According to r2SCAN-D4//ωB97X-D3(BJ), the gas-phase dissociation GeH3(NEt2) → GeH2(NEt2) + H (remark: not checked against measurements) has a bond dissociation energy (BDE) at 0 K of 3.17 eV.

At the CCSD(T)//ωB97X-D3(BJ) level, gaseous Al2Me6 (name: trimethylaluminium dimer) shows an ionization energy without geometry relaxation of 9.73 eV and a first adiabatic ionization energy of 8.54 eV.

According to HSE, N_O in amorphous In-Ga-Zn-O (In:Ga:Zn = 3:1:2) (at an O site originally bonded to Zn at 1.94 Å, Ga at 1.95 Å, Zn at 2.06 Å, In at 2.24 Å) (remark: a learned potential made the glass; not checked against measurements, and a related check on crystals missed; the RPA puts such levels lower in energy; one site in one model; may include the glass's own relaxation) has a transition level ε(+/-) measured down from the CBM of 0.73 eV.

At the scalar-relativistic ωB97M-V level, an isolated Li⁰–Ca⁰ atom pair (lowest electronic state found, relative to the separate atoms) (remark: not checked against measurements) shows an interaction energy ΔE_int at 2.2 Å of 1.376 eV, an interaction energy ΔE_int at 2.4 Å of 0.770 eV, an interaction energy ΔE_int at 2.6 Å of 0.293 eV, an interaction energy ΔE_int at 2.8 Å of 0.012 eV and an interaction energy ΔE_int at 3 Å of -0.135 eV.

At the r2SCAN+rVV10 level, the vanadium substitutional V_Pt in free-standing ML 1T-PtSe₂ (remark: not checked against measurements) shows a formation energy when neutral (from bcc V and fcc Pt) of -0.69 eV.

At the PBEsol + Landauer transport level, the Si-rich antiphase boundary on (0 0 1) with displacement vector 1/3[0 0 1] in C11b MoSi2 (remark: the same calculation in r2SCAN missed its lab check on pure metals' clean boundaries; sensitive to the cell, as the crystal has few channels) shows a Sharvin-corrected specific resistance of 2.59 fΩ m², an electron reflection coefficient R (mean) of 26.5 % and a Landauer G/A of 0.1024 ×10¹⁵ S/m².

According to scalar-relativistic Hartree-Fock, an isolated P⁰–In⁰ atom pair (lowest electronic state found, classical scattering by the repulsive part of the potential, by centre-of-mass energy) (remark: not checked against measurements) has a transport cross-section σ_tr at E = 100 eV of 3.94 Å², a transport cross-section σ_tr at E = 300 eV of 2.39 Å², a transport cross-section σ_tr at E = 1000 eV of 1.26 Å² and a transport cross-section σ_tr at E = 3000 eV of 0.602 Å².

According to PBEsol on r2SCAN geometries, interstitial N (0.7 Å outside the electrode's outer plane; nearest its centre are N at 0.0 Å, N at 1.4 Å and Ti at 2.0 Å) in a stack of TiN(001)/m-ZrO₂(010)/TiN(001) (+5.5 O/nm²) (remark: atoms' shifts narrowly missed their lab check; one small model of the interface; includes a wider rearrangement of the stack) has a change in initial-state N 1s binding energy caused by the defect at one atom 1.4 Å from its centre of 0.74 eV, a defect-induced Ti 2p core-level binding energy shift (initial-state approximation, mean of 2 atoms at 2.0 Å from the defect centre) of -0.56 eV, a change in initial-state Zr 3d binding energy caused by the defect at one atom 2.3 Å from its centre of 0.07 eV, a defect-induced ΔE_B(O 1s) (initial state, one atom 2.5 Å from the defect center, lower of 2 distinct values there) of -0.19 eV, an initial-state ΔBE(O 1s) due to the defect (single atom, higher ΔBE of 2 site types 2.5 Å from defect center) of -0.11 eV and a change in initial-state O 1s binding energy caused by the defect at one atom 2.6 Å from its centre of 0.02 eV.

According to GGA-PBEsol, a rutile-based superlattice of TiO₂ and ZrO₂ layered parallel to the (100) plane (5 and 1 cation planes in turn, stress-free, space group P2, the ideal rutile cell's axes, single domain at 0 K and fixed strain) (remark: the same calculation in r2SCAN+rVV10 missed its lab check; the rutile cell can't hold a distortion that may lower it; functionals disagree on how polar it is; the cell is polar, so this may be a frozen ferroelectric's response; undoped rutile TiO2 comes out much too soft) has an out-of-plane dielectric constant between fields of ±1 MV/cm of 101, an induced dipole moment per unit volume perpendicular to the layers at 1 MV/cm of 8.88 μC/cm2 and an energy storage density at 1 MV/cm perpendicular to the layers of 4.37 J/cm³.

According to a collision-limit estimate on CCSD(T)//PBE0-D3(BJ), the gas-phase reaction Hf(MeCp)(OMe)3 → Hf(MeCp)(OMe)2 + OMe (remark: not checked against measurements) has a log10 k_∞ (s⁻¹), upper bound, 200 °C of -33.1, a log10 k_∞ (s⁻¹), upper bound, 300 °C of -23.9 and a log10 k_∞ (s⁻¹), upper bound, 400 °C of -17.4.

According to transition-state theory on optB88-vdW//r2SCAN+rVV10, the reaction Mo(PhEt)2 → C16H19Mo* + H* (by C-H scission; Mo(PhEt)2 = bis(ethylbenzene)molybdenum) at a full inhibitor layer of acetic acid (bound by AcOH → C2H3O* + O* + ½ H2; 3.9 per nm²) on clean Mo(110) (1.54 nm² cell, gas at 10 Pa) (remark: not checked against measurements; with estimated vibrations) has a log10 of the rate constant of the reverse reaction in s⁻¹ at 250 °C of 7.2 and a log10 of the reaction probability at 250 °C of -16.9.

According to CCSD(T)//PBE0-D3(BJ), the gas-phase reaction GeI4 + H2O → GeI3(OH) + HI (remark: not checked against measurements; the barrier from the reactants' complex may be much higher) has an enthalpy of activation, ΔH‡, at T = 298 K for a single step, with separated reactants as the zero of enthalpy of 108.3 kJ mol⁻¹.

At the HSE06 on r2SCAN geometries level, an In atom (bonded to 4 O at 2.03 to 2.09 Å) in amorphous In-Ga-Zn-O (In:Ga:Zn = 1:1:2) (defect-free, quenched sample 4) (remark: such values missed their lab check, which had only other elements; a learned potential made the glass) shows a ¹¹⁵In NQCC (C_Q) of 129 MHz.

According to transition-state theory on HSE06-D3(BJ)//r2SCAN+rVV10, the reaction N-Hf(NH2)(NEtMe)2* + NH3 → N-Hf(NH2)2(NEtMe)* + HNEtMe (co-reactant's ligand exchange; following N-H* + Hf(NEtMe)4 → N-Hf(NEtMe)3* + HNEtMe and then N-Hf(NEtMe)3* + NH3 → N-Hf(NH2)(NEtMe)2* + HNEtMe; the grafted Hf is bonded to one NH and one NH2 of the surface) on β-Si₃N₄(0001) surface with 6.0 NH₂/nm² and 6.0 NH/nm² (1.50 nm² cell) (remark: r2SCAN+rVV10 missed its lab check on barriers; the products lie above the transition state) has a log rate (base 10, s⁻¹ per free site) with the gas at 1 Torr as the initial state, at 100 °C of -1.1, a log rate (base 10, s⁻¹ per free site) with the gas at 1 Torr as the initial state, at 200 °C of -0.4, a log rate (base 10, s⁻¹ per free site) with the gas at 1 Torr as the initial state, at 300 °C of 0.0, a log rate (base 10, s⁻¹ per free site) with the gas at 1 Torr as the initial state, at 400 °C of 0.4, a log10 k (s⁻¹) for barrier crossing from the adsorbed state, 100 °C of 2.3 and a log10 k (s⁻¹) for barrier crossing from the adsorbed state, 200 °C of 4.4.

According to collision-limit rate theory on PW6B95-D3(BJ)//ωB97X-D3(BJ), the exchange reaction ScBr₃(g) + AlI₃(g) → ScBr₂I(g) + AlBrI₂(g) (remark: not checked against measurements; no saddle was found, and the real rate may be far lower; the pair may be trapped as a complex) has a log10 of an upper bound on the high-pressure-limit rate coefficient in cm³ molecule⁻¹ s⁻¹ at 100 °C of -9.9, a log10 of an upper bound on the high-pressure-limit rate coefficient in cm³ molecule⁻¹ s⁻¹ at 200 °C of -9.8, a log10 of an upper bound on the high-pressure-limit rate coefficient in cm³ molecule⁻¹ s⁻¹ at 300 °C of -9.8 and a log10 of an upper bound on the high-pressure-limit rate coefficient in cm³ molecule⁻¹ s⁻¹ at 400 °C of -9.7.

According to harmonic transition-state theory on r2SCAN+rVV10//rev-vdW-DF2, loss of a C atom from COH* to give OH* + C* on an Al-terminated θ-CuAl₂(001) slab (remark: the same calculation in rev-vdW-DF2 missed its lab check on barriers) has a log10(k_f/s⁻¹) at 200 °C of 9.2, a log10(k_f/s⁻¹) at 300 °C of 9.7, a log10(k_f/s⁻¹) at 400 °C of 10.2 and a log10 of the reverse rate constant in s⁻¹ at 300 °C, per site at unit coverages of -5.9.

At the r²SCAN level, polar orthorhombic (Pca21) ZrO2 ((111) film at 0% biaxial strain, single domain, axis 1 the long one and 3 along the polarization as counted from fluorite) (remark: not checked against measurements) shows a piezoelectric tensor component e33 of -1.49 C/m², a piezoelectric tensor component e31 of -1.94 C/m², a piezoelectric tensor component e32 of -1.91 C/m², a piezoelectric tensor component e15 of -0.31 C/m² and a piezoelectric tensor component e24 of 0.74 C/m².

At the r²SCAN level, molybdenum at an interstitial site in monoclinic InAl₇N₈ in No. 8 (an ordered alloy) (remark: this charge state isn't settled) shows a r_min(Mo–N), charge state q = +4 of 1.79 Å.

According to r2SCAN+rVV10, SiH2(NEt2)2 adsorbed on dried amorphous SiO2, with strained, exposed Si and 1.4 free OH per nm² (coverage 0.69 per nm², intact) (remark: one small patch, and a learned potential made the glass; the surface is metastable, as it has a lower form; at best metastable, as a reacted form is lower in r2SCAN+rVV10) has a total Bader charge summed over the adsorbate atoms, net of nuclear charge of 0.10 e and an adsorption-induced vacuum level shift of -1.24 eV.

According to transition-state theory on optB88-vdW//r2SCAN+rVV10, tricarbonyl(trimethylenemethane)ruthenium adsorbed on a full inhibitor layer of acetylacetone (enol) (bound by Hacac → C5H7O2* + ½ H2; 3.4 per nm²) on bare TiN(100) (1.78 nm² cell, gas at 10 Pa) (remark: not checked against measurements; its electronic state is in doubt; with estimated vibrations) has a log₁₀ of the equilibrium fractional surface coverage of the undissociated molecule at 250 °C, reactions excluded of -8.8.

At the B2GP-PLYP-D3(BJ)//ωB97X-D3(BJ) level, the gas-phase dissociative electron attachment e⁻ + NiClBr → NiBr⁻ + Cl (remark: not checked against measurements; a ground state's spin is unsure; an electronic state is unsure) shows a thermodynamic threshold energy at 0 K of 2.55 eV.

According to r2SCAN+rVV10//rev-vdW-DF2, the reaction Al(C2H5)* → Al* + C2H5* on Al/Ir-terminated IrAl(110) (remark: this method puts whole depositions too far uphill) has an energy of reaction with all species adsorbed separately of 0.79 eV.

According to GGA-PBEsol, polar Pca2₁ ZrO₂ containing Y on 12.5% of cation sites together with compensating O-site vacancies on 3.12% of O sites (stress-free, one quasi-random Zr28Y4O62 cell, single domain, axis 1 the long one and 3 along the polarization as counted from fluorite) (remark: not checked against measurements; a more distorted form of the stress-free polar phase is lower) has a piezo coefficient d33 of -2.0 pm/V, a piezo coefficient d31 of 1.3 pm/V, a piezo coefficient d32 of -3.1 pm/V, a piezo coefficient d15 of 0.3 pm/V, a piezo coefficient d24 of 12.1 pm/V and a d33,f of a substrate-clamped film along the c axis of -2.66 pm/V.

At the DD-PBE0 level, substitutional N on the O site in amorphous In-Zn-O (In:Zn = 1:1) (at an O site originally bonded to Zn at 1.95 Å, In at 2.05 Å, In at 2.11 Å, Fermi level at the conduction band minimum, against ½N2 and ½O2) (remark: a learned potential made the glass; not checked against measurements, and a related check on crystals missed; one site in one model) shows an energy of formation for charge state +1 of 4.84 eV and an energy of formation for charge state -1 of 3.77 eV.

According to optB88-vdW//r2SCAN+rVV10, the reaction O-H* + Hf(NMe2)4 → O-Hf(NMe2)3* + HNMe2 (Hf(NMe2)4 = tetrakis(dimethylamido)hafnium) at a full inhibitor layer of (diethylamino)trimethylsilane (bound by SiMe3(NEt2) + H* → SiC3H9* + C4H11N; 2.5 per nm²), less one molecule per cell, on amorphous HfO₂ surface bearing 6.7 OH groups per nm² (1.19 nm² cell) (remark: not checked against measurements; from a constrained structure, not a true saddle; one patch of a glass that a learned potential made; the top may be a constrained point on the way into the layer) has a transition-state energy relative to the separated reactants of -1.02 eV and a ΔE‡ shift of the TS level by the inhibitor (inhibited − uninhibited, best site on each) of 0.99 eV.

At the HSE06 (relaxed in HSE06) level, hydrogen interstitial defect in a-In-Ga-O, In/Ga = 2/1 (180-atom sample no. 1) (remark: a learned potential made the glass; not checked against measurements; the RPA puts such levels lower in energy) shows an E_CBM − ε(+1/-1) for the lowest-energy site at each q (hydride only at q = -1) of -1.18 eV and a CTL (+1/-1) depth from the CBM, most stable site at each charge of -0.74 eV.

According to r2SCAN+rVV10, polar Pca2₁ Hf₀.₅Zr₀.₅O₂ containing Zn on 3.12% of cation sites together with compensating O-site vacancies on 1.56% of O sites ((111) film at 0% biaxial strain, one quasi-random Zr16Hf15ZnO63 cell, single domain, axis 1 the long one and 3 along the polarization as counted from fluorite) (remark: not checked against measurements) has a piezoelectric tensor component e33 of -1.41 C/m², a piezoelectric tensor component e31 of -1.58 C/m², a piezoelectric tensor component e32 of -1.67 C/m², a piezoelectric tensor component e15 of -0.22 C/m² and a piezoelectric tensor component e24 of 0.64 C/m².

According to PBEsol (partly with r2SCAN force constants) + T-matrix and Boltzmann transport, a substitutional zinc impurity at the boron site in c-boron nitride (charge +1, 2 unpaired electrons, no free-carrier scattering, 1e20 defects/cm³) (remark: the same calculation in r2SCAN missed its lab check on dopants that give free carriers; the defect's scattering is probably a little low; leaves out scattering by the defect's spin or reorientation; rough, as its spin state depends on the k-points) has a lattice thermal conductivity at 300 K with defect scattering from force-constant changes only of 384 W/(m K).

At the r2SCAN-D4//ωB97X-D3(BJ) level, the gas-phase reaction MoOCl4 + B(OH)(OSiH3)2 → MoO(OB(OSiH3)2)Cl3 + HCl (second reactant: a molecular model of boron's hydroxyl; surface modeled: silica) (remark: not checked against measurements) shows a Δ‡H at 298 K (singlet PES, referenced to separated reactants) of 17.4 kJ mol⁻¹.

At the r²SCAN level, a Ga atom (neighbours O at 1.84, 2.00, 2.03 and 2.10 Å; H at 1.61 Å; nearest metal In at 3.08 Å; 1.61 Å from the defect) at an O vacancy holding one H (charge +1; as H on metal; the missing O was bonded to 1 In and 2 Ga; nearest metals Ga at 1.8 Å, In at 2.2 Å, Ga at 2.9 Å, Ga at 3.4 Å and Ga at 3.6 Å) in amorphous In-Ga-Zn oxide (In:Ga:Zn = 2:3:1) (remark: such values missed their lab check; a learned potential made the glass; includes a lasting rearrangement of the glass) shows a ⁷¹Ga NMR quadrupolar coupling parameter C_Q of -27.9 MHz and a quadrupolar asymmetry of 0.38.

At the HSE06 on r2SCAN geometries level, an In atom (bonded to 6 O at 2.05 to 2.55 Å) in amorphous In-Ga-Zn-O (In:Ga:Zn = 2:1:1) (defect-free, quenched sample 4) (remark: such values missed their lab check, which had only other elements; a learned potential made the glass; the sign means little, as η is near 1) shows a ¹¹⁵In NQCC (C_Q) of 234 MHz.

At the DD-r2SCAN level, C on N's site next to Li on Al's site in wurtzite AlN in P63mc (in its lowest form at each charge) (remark: the pair may not be bound; not checked against measurements) shows a transition level ε(2-/3-) measured from the VBM of 4.71 eV, a pressure derivative of the (-2/-3) level position above the valence-band maximum of 13 meV/GPa and a shift per unit pressure of the (-2/-3) trap depth measured from the conduction band edge, E_C − E_T of 30 meV/GPa.